Calculations on the band of the antisymmetric N-C stretch of CH3 bonded to N (mixed with the rock of CH3 bonded to N; one mode per cell) at the reacting site after the step SiMe3(NMe2) → SiMe3* + NMe2* on clean monoclinic HfO2(-111) surface (1.3 nm² per periodic cell) with r2SCAN+rVV10 (remark: not checked against measurements; the product may have lower forms) yield a per-cell infrared absorption intensity for light polarized normal to the surface of 1.4 km/mol.